## L12 Fe3Pt (space group Pm-3m), (111) surface, 6.4 Å film
DFT (PBE) results
remark: doubtful
DOS spin polarization near EF: -73.18 %

## L10 NiFe (110), 7.0 Å thick film
DFT (PBEsol) results
remark: doubtful
DOS spin polarization near EF: -63.43 %

## L12 Ni3Fe (111), 4.0 Å thick film
DFT (PBE) results
remark: doubtful
DOS spin polarization near EF: -72.49 %

## TiMoN2 (space group P3m1)
WC results
DOS spin polarization near EF: -2.42 %

## L21 Co2CrSi, As substitutional on Si (As_Si), 1 of 8 replaced
r2SCAN meta-GGA results
remark: doubtful: the average over energy may be far from the value at the Fermi level itself, and can even change the other way
DOS spin polarization near EF: 98.47 %

## bcc Fe (space group Im-3m), (110) surface, 5.9 Å film
DFT (PBEsol) results
DOS spin polarization near EF: -17.18 %
highest spin moment of any atom: 2.528 μ_B

## HfAl, (11-20)-oriented film, ≈8 Å thick, Al → Mn substitution at the outermost Al sites
DFT (PBE) results
DOS spin polarization near EF: -17.84 %
highest spin moment of any atom: 2.848 μ_B

## PrAu2Al2 (space group P4/nmm)
DFT (PBEsol) results
DOS spin polarization near EF: 77.04 %
highest spin moment of any atom: 2.020 μ_B